Calculated properties

1. monoclinic ordered RaMg$_{2}$Se$_{2.5}$S$_{0.5}$ in C2, No. 5: HSE06 theoretical density 5.080 g/cc, ⟨d$_{NN}$⟩ 2.723 Å, a 6.954 Å, cell length b 13.57 Å, unit-cell edge length c 6.954 Å, β angle of the conventional unit cell 103.5 °
2. In2GaAsBi2 in Cm: r2SCAN theoretical density 8.274 g/cc, ⟨d$_{NN}$⟩ 2.837 Å, a 6.599 Å, cell length b 5.750 Å, unit-cell edge length c 8.629 Å, β angle of the conventional unit cell 103.8 °
3. rhombohedral ordered GeS$_{0.6}$Se$_{0.4}$ in R-3m, No. 166: PBEsol theoretical density 5.129 g/cc, ⟨d$_{NN}$⟩ 2.706 Å, a 3.839 Å, unit-cell edge length c 46.97 Å, avg. NN distance at the Ge site (6 neighbors) 2.714 Å
4. orthorhombic Zn$_{2}$SnO$_{4}$ in Imma, No. 74: r2SCAN theoretical density 6.379 g/cc, ⟨d$_{NN}$⟩ 2.004 Å, a 6.090 Å, cell length b 12.40 Å, unit-cell edge length c 8.644 Å, avg. NN distance at the Sn site (4 neighbors) 1.968 Å [expt.: Zn2SnO4 (spinel, Fd-3m): density = 6.393 g/cm³ (X-ray density)]
5. monoclinic Ca$_{2}$NiPtGa in Cm, No. 8: r2SCAN theoretical density 6.657 g/cc, ⟨d$_{NN}$⟩ 2.678 Å, mean interatomic distance between nickel and its 10 nearest neighbouring atoms 2.852 Å, mean interatomic distance between platinum and its 10 nearest neighbouring atoms 2.872 Å
6. tetragonal NiIn$_{2}$ in P4/mmm, No. 123: r2SCAN theoretical density 8.192 g/cc, ⟨d$_{NN}$⟩ 2.669 Å, a 4.437 Å, unit-cell edge length c 2.969 Å, avg. NN distance at the Ni site (10 neighbors) 2.729 Å
7. Rb2TeBr4 in I4/mmm: HSE06 theoretical density 3.548 g/cc, ⟨d$_{NN}$⟩ 3.004 Å, a 7.944 Å, unit-cell edge length c 9.168 Å, avg. NN distance at the Te site (4 neighbors) 2.755 Å
8. KTaO3 in Cmmm: r2SCAN theoretical density 6.660 g/cc, ⟨d$_{NN}$⟩ 2.133 Å, a 5.832 Å, cell length b 11.63 Å, unit-cell edge length c 3.943 Å, minimum Ta–neighbor distance d$_{min}$ 1.973 Å [expt.: KTaO3 (perovskite, Pm-3m): density = 6.97 g/cm³]